B2GP-PLYP-D3(BJ)//ωB97X-D3(BJ) gives the gas-phase ion-pair dissociation e⁻ + SiH2(NSi2H6) → SiH(NSi2H6)⁺ + H⁻ + e⁻ (remark: not checked against measurements) a thermochemical threshold Eth(0 K) of 9.79 eV.
GGA-PBEsol gives CaGaGe (P63/mmc) (r2SCAN structure) a Sharvin conductance per unit area through the (0001) plane of 0.248 ×10¹⁵ S/m², a Sharvin conductance per unit area through the (10-10) plane of 0.165 ×10¹⁵ S/m², a Sharvin conductance per unit area through the (11-20) plane of 0.163 ×10¹⁵ S/m² and a Sharvin conductance per unit area through the (10-11) plane of 0.173 ×10¹⁵ S/m².
rev-vdW-DF2//r²SCAN+rVV10 gives SiMe2Cl2 adsorbed on bare Ge(100), with buckled dimers (p(2×2)) (coverage 0.78 per nm², intact) (remark: the same calculation in r2SCAN+rVV10 missed its lab check; at best metastable, as a reacted form is lower in r2SCAN+rVV10) an electronic adsorption energy ΔE_ads, exothermic negative of -0.49 eV.
DD-RSH-CAM gives an interstitial B atom in rutile germanium dioxide (remark: a lower state may be missing; the host's gap may be too wide; this method missed its lab check) a (+3/+1) transition level above the valence band of 4.37 eV and a (+3/+1) transition level below the conduction band of 0.86 eV.